Q: What does transition-state theory on rev-vdW-DF2//r²SCAN+rVV10 (no better than guessing on published processes) give for the initial uptake of MoOF4 after the inhibitor butanethiol (100 Pa; a full layer wherever it stays) on bare TiN(100) versus amorphous SiO2 with 4.1 OH per nm² (precursor at 10 Pa) (remark: this method missed its lab check on sticking probabilities; first steps on ideal surfaces, not a film's selectivity; one patch of a glass that a learned potential made; the slab has a lower form; this approach missed its lab check on selectivity; uptake on TiN(100) is rough)?
A: The orders of magnitude in uptake-rate ratio, TiN(100) over SiO2, at 250 °C is -13.7 and the orders of magnitude in uptake-rate ratio, TiN(100) over SiO2, at 400 °C is -10.7.